compound	case	method	remark	C_Q (e²qQ/h) of ¹⁷O [MHz]	quadrupolar asymmetry parameter ηQ
InGaZnO4 in the amorphous state	O atom (bonded to 2 In and 1 Ga; 2.60 Å from the defect) at an O vacancy (charge +2; the missing O was bonded to 3 In and 1 Zn; nearest metals In at 2.1 Å, Zn at 2.2 Å, In at 2.4 Å, In at 2.9 Å and Ga at 3.0 Å)	r2SCAN	such values missed their lab check; a learned potential made the glass	6.20	0.13